Simulation summary

Calculations on Mo(Ga) in hexagonal GaN (net spin 0 μB at charge +3 and 1 μB at charge +2) with r2SCAN yield a configuration coordinate displacement ΔQ for the +3/+2 transition of 1.18 amu^½ Å and a max. atomic displacement, +3/+2 of 0.07 Å. Calculations on an unsupported (110) film with a thickness of 0.61 nm, made of NiAl intermetallic (Pm3̄m) (3 atomic layers, with 8.6 O atoms/nm² adsorbed in an ordered layer on the top face, 300 K, current along [1-10]) with RPBE on rescaled r2SCAN geometries (remark: not checked against measurements) yield a G_ball/W of 3.15 G₀/nm, a ballistic electrical conductance divided by cross-section area of 0.395 ×10¹⁵ S/m², an area-normalized ballistic conductance relative to bulk of 0.396, a conductivity ratio σ/σ_bulk assuming equal, constant relaxation times of 0.221 and a ballistic conductance relative to the clean film along the same crystal direction of 0.449. With ωB97M(2)//PBE0-D3(BJ), we obtain for the gas-phase reaction Si(iPr)4 → SiH(iPr)3 + propene (remark: not checked against measurements) a ΔH_rxn at 298 K of 104.6 kJ/mol. Calculations on intact adsorbed SiHMe3 on Ru(0001) with one hcp-bound O atom per four top-layer Ru atoms (2×2 periodicity) (coverage 0.99 per nm²) with r2SCAN on r2SCAN+rVV10 geometries (remark: at best metastable, as a reacted form is lower) yield a work function after adsorption of 4.25 eV. With r2SCAN+rVV10, we obtain for GaN in the NaCl (B1) structure containing 12.5% scandium on the metal sites (stress-free, one quasi-random Ga42Sc6N48 cell) a unit-cell parameter a of 4.250 Å. With ωB97M-V//r2SCAN+rVV10, we obtain for an inhibitor layer of 1,3-diisopropylimidazol-2-ylidene (bound by IiPr + H* → C9H17N2*) on model SiOCH: methylated a-SiO₂, 2.8 Si-CH₃ nm⁻², 1.4 OH nm⁻² (1.45 nm² cell) (remark: r2SCAN+rVV10 missed its lab check on layers' densities and losses; one more molecule would fit; one patch of a glass that a learned potential made; the slab may have a lower form) a ΔE per molecule added, θ = 0 → 0.7 nm⁻² of -1.56 eV and a ΔE per molecule added, θ = 0.7 → 1.4 nm⁻² of -1.04 eV. With HSE06, we obtain for monoclinic (P21/c) ZrO2 with Mg on 3.12% of the cation sites and Ta on 6.25% of the cation sites (stress-free, one quasi-random Zr29Ta2MgO64 cell) (remark: not checked against measurements) a mean high-frequency relative permittivity of 4.51. With HSE06, we obtain for single hydrogen atom at an oxygen vacancy site in amorphous In-Ga-Zn oxide, cation ratio In:Ga:Zn = 4:2:3 (mean over 3 sites with 3 In around the site) (remark: a learned potential made the glass; not checked against measurements; the RPA puts such levels lower in energy; leaves out sites that trap nothing; some of its traps are shallow in r2SCAN, and may ionise in a larger cell) a (+/−) thermodynamic transition level below the conduction band edge of -0.70 eV and an E_C − ε(+1/-1) after any downhill hop in each charge state of -0.87 eV. Calculations on β-Ga2O3 (C2/m) with Sb on 2.5% of the Ga sites (9.5×10²⁰ cm⁻³) (periodic array of neutral dopants, site beside 6 O, at the undoped r2SCAN lattice, site symmetry m, no spin-orbit coupling) with TASK on r2SCAN geometries (remark: not checked against measurements; the conduction band edge is ill-defined) yield an energy shift on doping of the lowest component of the split conduction band minimum of -1.569 eV, a spectral weight of the lowest sublevel of the split CBM of 24 %, a dopant-induced shift of the second-lowest CBM sublevel of 0.306 eV and a Bloch spectral weight of the next-to-lowest level of the split CB edge of 75 %. With rev-vdW-DF2, we obtain for adsorbed SiH₃OCH(CH₂N(CH₃)₂)(CH₃) on δ-Ni₂Si(100) (Ni termination, lattice parameters b < a < c) (remark: some starts fell apart, so it may be short-lived) a minimum adsorbate–surface N–Ni distance of 2.06 Å, a minimum adsorbate–surface Si–Ni distance of 2.26 Å, a minimum adsorbate–surface H–Ni distance of 1.55 Å, a d(C–C) in the adsorbate of 1.52 Å, a longest C-N bond length in the adsorbate of 1.50 Å and an adsorbate C–O bond length of 1.43 Å. Calculations on bixbyite In₂O₃ (atom: In with 6 O at 2.13 to 2.23 Å) with r2SCAN ΔSCF (remark: such values missed their lab check) yield an In 3d core-level binding energy shift relative to the average over In sites in the perfect crystal of 0.01 eV. With r2SCAN+rVV10, we obtain for SiCl₄ on clean amorphous InGaZnO₄ (coverage 0.86 per nm², intact) (remark: one small patch, and a learned potential made the glass; at best metastable, as a reacted form is lower in r2SCAN+rVV10) an adsorbate net charge from Bader analysis of 0.11 e and a vacuum-level change caused by the adsorbate of 0.37 eV. Calculations on gaseous InCl(OH2) (name: aquachloroindium) with binary-encounter-Bethe (BEB) theory on Hartree-Fock orbitals with an ωB97M-V threshold (remark: not checked against measurements) yield a Maxwellian-averaged ionization rate coefficient at an electron temperature of 2 eV of 3.9e-16 m³/s, a Maxwellian-averaged ionization rate coefficient at an electron temperature of 3 eV of 2.8e-15 m³/s, a Maxwellian-averaged ionization rate coefficient at an electron temperature of 5 eV of 1.6e-14 m³/s and a Maxwellian-averaged ionization rate coefficient at an electron temperature of 10 eV of 7.4e-14 m³/s. With r2SCAN, we obtain for Si substituting for Rh at the Σ3 (112)[11̄0] symmetric tilt grain boundary in RhAl with the CsCl structure (substituting on the most open Rh site, one solute atom per 0.87 nm²) (remark: not checked against measurements) an impurity segregation energy with respect to a substitutional lattice site in bulk RhAl (negative if bound) of -0.57 eV. With ωB97X-D3(BJ), we obtain for gaseous Ru(MeCp)(dmpd)⁺ (doublet, cation of: (2,4-dimethylpentadienyl)(methylcyclopentadienyl)ruthenium) a shortest centre–ligand Ru–C bond distance of 2.172 Å, a max. central atom-ligand distance d(Ru-C) of 2.247 Å and a MeCp-Ru-dmpd angle of 164 degrees. With HSE06, we obtain for amorphous indium zinc oxide (2:1 In:Zn) with one O replaced by N (at an O site originally bonded to In at 2.05 Å, In at 2.11 Å, In at 2.13 Å, Fermi level at the conduction band minimum, against ½N2 and ½O2) (remark: a learned potential made the glass; not checked against measurements, and a related check on crystals missed; a single hole may be bound too weakly; one site in one model) a defect formation energy, q = 0 of 4.47 eV. Calculations on wet-chemical oxidation of the Ge-H bond in Ge(GeH₃)₂(OH)-H (cluster model for Ge) with aqueous PAA (peracetic acid) (3 further explicit waters, etchant at 1 mol/L, one-step oxidation) with ωB97M-V/SMD//B3LYP-D4 (remark: this method missed its lab check; probably too high, as this functional overestimates saddles with a long O-O bond) yield a transition-state free energy relative to infinitely separated reactants at 25 °C (Ge–O and H–O bonds form as Ge–H and O–O bonds break) of 114.5 kJ/mol. With BEEF-vdW on rev-vdW-DF2 geometries, we obtain for an ordered monolayer of the thiol C11H22S (R-SH → RS* + H*, R = undec-10-enyl, H* on a surface anion) on pristine anatase TiO₂(101) (3.45 molecules per nm², 2 per cell) (remark: this kind of calculation missed its lab check; such changes were mostly too negative; protons moved, so the layer isn't quite the equation's product) a vacuum level shift ΔE_vac on coating, excluding band bending of -1.35 eV. Calculations on the reaction O(surface) + F2(g) → 2 F(surface) + 1/2 O2(g) on initially bare α-MoO3(010), after replacing 3.1 O per nm² by 2 F each (1.29 nm² cell) with RPBE//r2SCAN+rVV10 (remark: not checked against measurements; a rebuilt layer, which a real surface needn't reach; the slab may be too thin) yield an average reaction energy from zero to this coverage of -3.41 eV. Calculations on the breaking of the Ge–H bond in GeH₃-H by aqueous OH⁻ (3 further explicit waters, etchant at 1 mol/L, an alternative to the lowest path found, direct path with no adduct) with PBE0-D3(BJ)/SMD//B3LYP-D4 (remark: this method missed its lab check; ωB97M-V's barriers for Ge and SiGe are far above those from measured etch rates) yield an overall free-energy barrier ΔG‡ (25 °C, largest climb from the reactants or any earlier minimum) of 130.2 kJ/mol. Calculations on O-vacancy defect near the interface of an amorphous Al₂O₃ film on amorphous InGaZnO₄ (3.9 Å into the amorphous InGaZnO4 from interface 2, at a site bonded to 3 Ga + 1 Zn) with r2SCAN (remark: one site in one model; one charge is only metastable; not converged with the cell's size; an unsure charge correction; a lower structure may be missing; the same calculation in HSE06 missed its lab check) yield a thermodynamic transition level ε(+2/+1) relative to the valence band maximum of amorphous InGaZnO₄ of 2.89 eV. With ωB97M-V/SMD//B3LYP-D4, we obtain for Si-C cleavage by HF₂⁻(aq) in Si(CH₂SiH₃)(OH)₂-CH₂SiH₃ (cluster model for SiC or SiCO) (3 further explicit waters, etchant at 1 mol/L, associative path) (remark: this method missed its lab check; the change with temperature is unreliable) an overall free-energy barrier ΔG‡ (80 °C, largest climb from the reactants or any earlier minimum) of 159.2 kJ/mol and a log10(k_Eyring/s⁻¹) per bond at 80 °C with 1 mol/L etchant of -10.7. Calculations on a single W adatom on monolayer WS₂ with transition-state theory on rev-vdW-DF2 with r2SCAN+rVV10's prefactor (remark: the same calculation in r2SCAN+rVV10 missed its lab check on barriers; the adatom is metastable, as it's lower once it enters or rearranges the surface) yield a Γ_hop per path in the easiest direction at 25 °C of 150000 s⁻¹, a Γ_hop per path in the easiest direction at 100 °C of 4.9e+06 s⁻¹, a Γ_hop per path in the easiest direction at 250 °C of 2.6e+08 s⁻¹ and a Γ_hop per path in the easiest direction at 400 °C of 2.4e+09 s⁻¹. Calculations on Cᵢ in Al₂Sc intermetallic (Fd3̄m) with r2SCAN + defect scattering theory (remark: not checked against measurements) yield a residual resistivity per atomic percent in the dilute limit of 21.7 μΩ cm per at.%. With r2SCAN+rVV10, we obtain for monoclinic P21/c Hf₀.₅Zr₀.₅O₂ with 3.12% anion-site N doping and 1.56% of O sites vacant for charge compensation (clamped to the polar phase's (001) plane at +2% biaxial strain, in its own lowest orientation, one quasi-random Hf16Zr16O61N2 cell) a volumetric mass density of 7.916 g cm⁻³ and an effective polar phonon frequency of 350 cm^-1. Calculations on the dissociation of an isolated TiCl₃(OAc) molecule into TiCl₂(OAc) and Cl⁻ upon capture of a free electron with r2SCAN-D4//ωB97X-D3(BJ) (remark: not checked against measurements) yield a reaction threshold energy from thermochemistry at 0 K of 0.08 eV. Calculations on Cd-doped tetragonal (P42/nmc) Hf₀.₅Zr₀.₅O₂ with Cd on 6.25% of cation sites and compensating vacancies on 3.12% of O sites (stress-free, one quasi-random Hf15Zr15Cd2O62 cell) with LDA (remark: not checked against measurements; the tetragonal cell is distorted, and is tetragonal only on average) yield a smallest of the three pseudocubic lattice parameters of 5.047 Å, a b_pc (a_pc ≤ b_pc ≤ c_pc) of 5.052 Å and a longest cell edge in the pseudocubic setting of 5.096 Å. Calculations on gaseous Co(CO)(NO)(OH2) (name: aqua(carbonyl)(nitrosyl)cobalt) with binary-encounter-Bethe (BEB) theory on Hartree-Fock orbitals with an ωB97M-V threshold (remark: not checked against measurements; its ionization threshold is unsure; Hartree-Fock's electronic state may differ from DFT's; spin-contaminated) yield a Maxwellian-averaged ionization rate coefficient at an electron temperature of 2 eV of 4.5e-16 m³/s, a Maxwellian-averaged ionization rate coefficient at an electron temperature of 3 eV of 2.4e-15 m³/s, a Maxwellian-averaged ionization rate coefficient at an electron temperature of 5 eV of 1.3e-14 m³/s and a Maxwellian-averaged ionization rate coefficient at an electron temperature of 10 eV of 6.3e-14 m³/s. With scalar-relativistic r2SCAN, we obtain for an isolated neutral Zr–Pt atom pair (lowest electronic state found, spin-unrestricted) a net number of unpaired spins at a separation of 0.4 Å of 2, a net number of unpaired spins at a separation of 0.45 Å of 4, a net number of unpaired spins at a separation of 0.5 Å of 4, a net number of unpaired spins at a separation of 0.6 Å of 4, a net number of unpaired spins at a separation of 0.8 Å of 2 and a net number of unpaired spins at a separation of 0.9 Å of 2. Calculations on the band of the Si-H stretch of SiH bonded to four Si (one mode per cell) at the reacting site after the step PH3(g) → PH2* + H* (at an adatom and the nearest rest atom (bare Si and bare Si)) on clean Si(111)-2×2 with adatoms (1.5 nm² cell) with PBEsol (remark: not checked against measurements; the product may have lower forms; rough, from few k-points) yield a total in-plane IR intensity per cell (both components added) of 0.5 km/mol. With binary-encounter-Bethe (BEB) theory on Hartree-Fock orbitals with an ωB97M-V threshold, we obtain for gaseous GaCl(OH) (name: chloro(hydroxo)gallium) (remark: not checked against measurements) a Maxwellian-averaged ionization rate coefficient at an electron temperature of 2 eV of 1.8e-16 m³/s, a Maxwellian-averaged ionization rate coefficient at an electron temperature of 3 eV of 1.5e-15 m³/s, a Maxwellian-averaged ionization rate coefficient at an electron temperature of 5 eV of 9.9e-15 m³/s and a Maxwellian-averaged ionization rate coefficient at an electron temperature of 10 eV of 5.2e-14 m³/s. Calculations on the fragmentation CH₂CC(a) → CH₂(a) + C2(a) on (101̄1)-oriented ε-TaN with nitrogen termination with harmonic transition-state theory on r2SCAN+rVV10//rev-vdW-DF2 (remark: the same calculation in rev-vdW-DF2 missed its lab check on barriers) yield a log10 of the forward rate coefficient in s⁻¹ at 200 °C of -1.1, a log10 of the forward rate coefficient in s⁻¹ at 300 °C of 1.5, a log10 of the forward rate coefficient in s⁻¹ at 400 °C of 3.3 and a log₁₀(k_−1/s⁻¹), reverse step, per site with θ = 1 for each reacting adsorbate, T = 300 °C of -0.5.